Simulation summary

Calculations on the point defect Pb_{Sc} (site 3 of 3) in B-type scandium oxide (space group No. 12) (substitution level 1/12) with PBEsol (remark: doubtful) yield a net spin moment of the cell of 0.453 μB and a largest spin moment on one atom of 0.085 μB.
Calculations on triclinic HfZrSe4I4 (space group No. 1) with DSH yield a theoretical band gap of 2.36 eV.
With PBEsol, we obtain for triclinic Pt3Cu7 (space group No. 2) a density of states within about 0.4 eV of the Fermi level of 0.497 states/eV per atom.
Calculations on the point defect I_{Br} in tetragonal Cs2SnBr2Cl4 (space group No. 139) (substitution level 1/8) with evGW0@r2SCAN (remark: doubtful) yield a theoretical widest gap near the Fermi level of 4.676 eV.
With SG4, we obtain for the (001) tetragonal WRh2 surface (space group No. 141) (thickness t = 11.5 Å) a work function of 4.90 eV.
Calculations on a 2D form of orthorhombic ZrSnSe4 (space group No. 44) (2-layer stack) with HSE06 yield a theoretical smallest direct gap of 0.944 eV.
With HSE06, we obtain for a neutral Mn vacancy in Ca3MnNiO6 (space group R-3c) (44-atom cell) (remark: not the ground state; doubtful) a theoretical widest gap near the Fermi level of 1.475 eV.
Calculations on a neutral C-on-Au antisite in KAuC2 (space group P4/mmm) (32-atom cell) with DD-RSH-CAM (remark: doubtful: the run may have ended in a false, metastable or unconverged electronic or spin state) yield a theoretical widest gap near the Fermi level of 1.238 eV and a theoretical gap between filled and empty levels of 0.000 eV.
With PBEsol, we obtain for the neutral point defect Vac_{Ba} (next to 4 Cu and 8 Ge) in orthorhombic Ba2CuGe3 (space group No. 69) (24 atoms per supercell, pure elements as reference) a formation energy of 3.23 eV.
With r2SCAN+rVV10, we obtain for the neutral point defect Ni_{Cu} (14-fold site) in monoclinic YNi4Cu8 (space group No. 12) (26 atoms/cell) a density of states within about 0.4 eV of the Fermi level of 0.631 states/eV per atom.
With r2SCAN, we obtain for trigonal Ca2Au2PSb (space group No. 156) (remark: doubtful) a density of states within about 0.4 eV of the Fermi level of 0.237 states/eV per atom.
With PBEsol, we obtain for the neutral point defect Vac_{Al} (site 2 of 3) in trigonal W2MoAl3N6 (space group No. 156) (48 atoms per supercell, pure elements as reference) (remark: doubtful) a formation energy of 6.55 eV.